First-principles data

Within HSE06 on r2SCAN geometries, an O atom (neighbours Zn at 1.92 Å (which has 4 O), Zn at 2.05 Å (5 O), In at 2.10 Å (4 O), In at 2.36 Å (6 O); 2.94 Å from the defect) at an O vacancy (charge +1; the missing O was bonded to 2 In, 1 Ga and 1 Zn; nearest metals Zn at 2.2 Å, In at 2.2 Å, In at 2.4 Å, Ga at 2.8 Å and Zn at 3.2 Å) in InGaZnO₄ with an amorphous structure (remark: a learned potential made the glass; it may ionize in a larger cell; this form is never the stable one in HSE06) is found to have an atomic s spin population ρ_s in the PAW sphere of 0.008 electrons and a spin-up minus spin-down p occupancy of the atom's PAW sphere of 0.060 electrons.